Simulation summary

Crystal	Symmetry	System	Method	Remark	Surface energy [J/m2]
BiNSr2Zn(010) slab	P21/m	6.3 Å thick layer	r2SCAN	-	0.79
TaTi3W4(100) slab	Cmm2	6.3 Å thick layer	MACE-MPA-0 (machine-learned potential)	-	2.75
C4CaO4(110) slab	I41/amd	7.3 Å thick layer	rVV10	doubtful: it includes the strain energy of another functional's geometry	0.52
Al2NbNi(110) slab	P4/mmm	6.0 Å thick layer	HSE06	doubtful: it includes the strain energy of another functional's geometry	2.02